orthorhombic KCaI$_3$ (potassium calcium iodide) (space group Cmcm, #63)
functional: r2SCAN+rVV10
magnitude of e²qQ/h at the Ca site: 0.374 MHz
highest pure quadrupole resonance frequency of calcium: 0.077 MHz

orthorhombic scandium indium oxide (Sc$_3$InO) (space group Cmcm, #63)
functional: r²SCAN
magnitude of e²qQ/h at the O site: 1.79 MHz
highest pure quadrupole resonance frequency of oxygen: 0.536 MHz

orthorhombic lanthanum titanium nitride (LaTiN$_2$) (space group Pmmn, #59)
functional: r²SCAN
magnitude of e²qQ/h at the Ti site: 21.8 MHz
highest pure quadrupole resonance frequency of titanium: 4.51 MHz

tetragonal bismuth hafnium tin oxide (BiHfSnO$_6$) (space group P4$_2$nm, #102)
functional: r²SCAN
magnitude of e²qQ/h at the Hf site: 1125 MHz
highest pure quadrupole resonance frequency of hafnium: 237 MHz
principal component of the electric field gradient at the tin site: 6.99 ×10²¹ V/m²
EFG asymmetry parameter η at the Sn site: 0.50

rhombohedral SrMgAgZn intermetallic (space group R3m, #160)
functional: r²SCAN
magnitude of e²qQ/h at the Zn site: 15.9 MHz
highest pure quadrupole resonance frequency of zinc: 4.77 MHz

tetragonal Ba$_2$ZnAl$_7$ intermetallic (space group P$\bar{4}$m2, #115)
functional: r²SCAN
magnitude of e²qQ/h at the Zn site: 11.4 MHz
highest pure quadrupole resonance frequency of zinc: 3.43 MHz

orthorhombic calcium cobalt silicide (Ca$_2$CoSi) (space group Fmm2, #42)
functional: r2SCAN+rVV10
magnitude of e²qQ/h at the Co site: 28.1 MHz
highest pure quadrupole resonance frequency of cobalt: 5.84 MHz
principal component of the electric field gradient at the silicon site: 4.40 ×10²¹ V/m²
EFG asymmetry parameter η at the Si site: 0.02

tetragonal magnesium nickel niobium oxide (Mg$_{30}$NiNbO$_{32}$) (space group P4/mmm, #123)
functional: r2SCAN+U
magnitude of e²qQ/h at the Nb site: 0.913 MHz
highest pure quadrupole resonance frequency of niobium: 0.152 MHz

monoclinic C$_8$H$_{12}$BGaIN$_4$S$_2$ (space group C2/m, #12)
functional: r2SCAN+rVV10
magnitude of e²qQ/h at the B site: 1.87 MHz
highest pure quadrupole resonance frequency of boron: 1.01 MHz
principal component of the electric field gradient at the sulfur site: 21.2 ×10²¹ V/m²
EFG asymmetry parameter η at the S site: 0.92
magnitude of e²qQ/h at the S site: 35.6 MHz
highest pure quadrupole resonance frequency of sulfur: 20.1 MHz

hexagonal MnBaSi$_3$O$_9$ (space group P$\bar{6}$c2, #188)
functional: r2SCAN+U
magnitude of e²qQ/h at the Mn site: 1.82 MHz
highest pure quadrupole resonance frequency of manganese: 0.546 MHz
principal component of the electric field gradient at the silicon site: 3.10 ×10²¹ V/m²
EFG asymmetry parameter η at the Si site: 0.50

hexagonal SrMgSn intermetallic (space group P6$_3$mc, #186)
functional: r²SCAN
magnitude of e²qQ/h at the Mg site: 8.88 MHz
highest pure quadrupole resonance frequency of magnesium: 2.66 MHz
principal component of the electric field gradient at the tin site: 3.26 ×10²¹ V/m²
EFG asymmetry parameter η at the Sn site: 0.00

rhombohedral SrMgPdZn intermetallic (space group R3m, #160)
functional: r²SCAN
magnitude of e²qQ/h at the Mg site: 13.4 MHz
highest pure quadrupole resonance frequency of magnesium: 4.01 MHz
principal component of the electric field gradient at the palladium site: 6.38 ×10²¹ V/m²
EFG asymmetry parameter η at the Pd site: 0.00
magnitude of e²qQ/h at the Pd site: 102 MHz
highest pure quadrupole resonance frequency of palladium: 30.5 MHz

CsTa₂S₄ (space group Pnnm, No. 58)
functional: r2SCAN+rVV10
magnitude of e²qQ/h at the Ta site: 706 MHz
highest pure quadrupole resonance frequency of tantalum: 148 MHz

NiSeO4·H2O (space group C2/c)
functional: r2SCAN+U
magnitude of e²qQ/h at the H site: 0.206 MHz
highest pure quadrupole resonance frequency of hydrogen: 0.159 MHz
principal component of the electric field gradient at the selenium site: -2.45 ×10²¹ V/m²
EFG asymmetry parameter η at the Se site: 0.81

orthorhombic cesium ytterbium indium telluride (CsYbInTe$_3$) (space group Cmcm, #63)
functional: r2SCAN+rVV10
magnitude of e²qQ/h at the In site: 150 MHz
highest pure quadrupole resonance frequency of indium: 23.8 MHz

tetragonal Ti$_4$MoCu intermetallic (space group P4/mmm, #123)
functional: r²SCAN
magnitude of e²qQ/h at the Cu site: 13.8 MHz
highest pure quadrupole resonance frequency of copper: 6.89 MHz

trigonal actinium bismuth titanium oxide (AcBiTiO$_6$) (space group P$\bar{3}$1c, #163)
functional: r²SCAN
magnitude of e²qQ/h at the O site: 4.54 MHz
highest pure quadrupole resonance frequency of oxygen: 1.34 MHz

La2MnInS5 (space group Cmc21)
functional: r²SCAN
magnitude of e²qQ/h at the In site: 35.9 MHz
highest pure quadrupole resonance frequency of indium: 5.98 MHz

tetragonal OsCs$_2$O$_2$F$_4$ (space group I4/mmm, #139)
functional: r²SCAN
magnitude of e²qQ/h at the O site: 4.93 MHz
highest pure quadrupole resonance frequency of oxygen: 1.48 MHz
principal component of the electric field gradient at the fluorine site: 15.5 ×10²¹ V/m²
EFG asymmetry parameter η at the F site: 0.18

rhombohedral CaPdAgZn intermetallic (space group R3m, #160)
functional: r²SCAN
magnitude of e²qQ/h at the Zn site: 20.8 MHz
highest pure quadrupole resonance frequency of zinc: 6.24 MHz

tetragonal MgZrGa intermetallic (space group I4/mmm, #139)
functional: r²SCAN
magnitude of e²qQ/h at the Zr site: 10.5 MHz
highest pure quadrupole resonance frequency of zirconium: 3.14 MHz
principal component of the electric field gradient at the gallium site: 3.00 ×10²¹ V/m²
EFG asymmetry parameter η at the Ga site: 0.00
magnitude of e²qQ/h at the Ga site: 12.4 MHz
highest pure quadrupole resonance frequency of gallium: 6.20 MHz

LaMgNi2 (space group Pnma)
functional: r²SCAN
magnitude of e²qQ/h at the Mg site: 5.34 MHz
highest pure quadrupole resonance frequency of magnesium: 1.46 MHz

ZnGaAsS (space group R3m)
functional: r²SCAN
magnitude of e²qQ/h at the Ga site: 23.6 MHz
highest pure quadrupole resonance frequency of gallium: 11.8 MHz
principal component of the electric field gradient at the arsenic site: -3.73 ×10²¹ V/m²
EFG asymmetry parameter η at the As site: 0.00
magnitude of e²qQ/h at the As site: 28.0 MHz
highest pure quadrupole resonance frequency of arsenic: 14.0 MHz

orthorhombic AcCaAsH$_2$ (space group Cmcm, #63)
functional: r²SCAN
magnitude of e²qQ/h at the H site: 0.0053 MHz
highest pure quadrupole resonance frequency of hydrogen: 0.0041 MHz